Cu₃GaS₄(111) (space group P4̄3m) by DFT (r2SCAN) -> surface formation energy 0.64 J/m^2
ScIn₁₇N₁₈(022̄1) (space group R3m) by r²SCAN+rVV10 (remark: may be polar) -> surface formation energy 1.89 J/m^2
NaAlSi₆O(CN₂)₄N₆(001) (space group P2₁) by DFT (r2SCAN) -> surface formation energy 1.01 J/m^2
NbOF (space group P63mc), (10-15) surface by r²SCAN+rVV10 (remark: may be polar) -> surface formation energy 1.20 J/m^2
AsPO₄(011̄5) (space group R3) by r²SCAN+rVV10 -> surface formation energy 0.61 J/m^2
LiUCo₂B₈(121) (space group Pmc2₁) by DFT (r2SCAN) -> surface formation energy 2.15 J/m^2
ScInO₃(101̄4) (space group R3̄) by DFT (r2SCAN) -> surface formation energy 1.48 J/m^2
La2ScAlO6 (space group P21/c), (112) surface by DFT (r2SCAN) -> surface formation energy 1.31 J/m^2
CdP2 (space group I4122), (310) surface by DFT (r2SCAN) -> surface formation energy 0.84 J/m^2
Ni₂Cr₂Ge₂O₉(011̄2) (space group P3̄c1) by r²SCAN+U -> surface formation energy 1.47 J/m^2
La₂MgSiO₆(112̄0) (space group R3̄) by DFT (PBEsol) -> surface formation energy 1.21 J/m^2
Cs2RbO (space group P-3m1), (10-14) surface by r²SCAN+rVV10 -> surface formation energy 0.10 J/m^2